BEEF-vdW gives Zr2CoRh (Cmmm) a calculated energy band gap of 0.0 eV.

evGW0@r2SCAN predicts that tetragonal CdLiPS4 (I-4, #82) has a calculated energy band gap of 4.9 eV.

M05-2X predicts that hexagonal BaSi4O9 (P-6c2, #188) has a calculated energy band gap of 9.2 eV.

optB88-vdW gives trigonal Sn5Ge10Pb (P3m1, #156) (-1% biaxial strain parallel to (0001)) a calculated energy band gap of 0.0 eV.

PBEsol predicts that cubic NbSnSrNaO6 (F-43m, #216) has a calculated energy band gap of 3.5 eV.

As measured, Ar (solid, Fm-3m) at ambient pressure has a band gap of 14.16 eV. rVV10 gives cubic Ar (Fm-3m, #225) (pressure: 4.5 GPa) a calculated energy band gap of 8.9 eV.

rVV10 predicts that rhombohedral Ti2Se3 (R-3m, #166) (under uniaxial strain of +1% in the [11-20] direction) has a calculated energy band gap of 0.0 eV.

DD-RSH-CAM predicts that AlGa3P4 (P3m1) has a calculated energy band gap of 2.2 eV.

HSE06+D3(BJ) predicts that monoclinic PoSe2 (C2/m, #12) has a calculated energy band gap of 0.9 eV.

MS-B86bl gives tetragonal AuPdSb4 (P4/mmm, #123) a calculated energy band gap of 0.0 eV.

PBEsol predicts that monoclinic Mo2PtSi2 (C2/m, #12) (in the CoMo2Si2 lattice) has a calculated energy band gap of 0.0 eV.

HSE06+D3 gives monoclinic HfS2Br2 (C2/m, #12) (+4.5% biaxial strain parallel to (001)) a calculated energy band gap of 2.5 eV.

HSE06 predicts that SiGeS4 (C2) has a calculated energy band gap of 4.0 eV.

HISS+SOC gives orthorhombic Ag3PdLa4 (Pmm2, #25) (-0.75% biaxial strain parallel to (001)) a calculated energy band gap of 0.0 eV.

HSE06 gives Zr3NbFe2 (P4/mmm) a calculated energy band gap of 0.0 eV.

r²SCAN gives tetragonal Ga2CuPtSr (P4/nmm, #129) (+1.5% biaxial strain parallel to (001)) a calculated energy band gap of 0.0 eV.